Calculated properties

compound; system; method; remark; result
gaseous SiCl(OEt); name: chloro(ethoxo)silicon; G0W0@ωB97X-D3(BJ)//ωB97X-D3(BJ); not checked against measurements; "binding energy of occupied level 9 (counted from the highest, with levels of like energy grouped) 21.3 eV; binding energy of occupied level 10 (counted from the highest, with levels of like energy grouped) 24.7 eV; binding energy of occupied level 11 (counted from the highest, with levels of like energy grouped) 24.8 eV; binding energy of occupied level 12 (counted from the highest, with levels of like energy grouped) 31.6 eV"
gaseous SiHCl2I; name: dichloroiodosilane; G0W0@ωB97X-D3(BJ)//ωB97X-D3(BJ); not checked against measurements; "binding energy of occupied level 9 (counted from the highest, with levels of like energy grouped) 21.8 eV; binding energy of occupied level 10 (counted from the highest, with levels of like energy grouped) 25.6 eV; binding energy of occupied level 11 (counted from the highest, with levels of like energy grouped) 26.3 eV"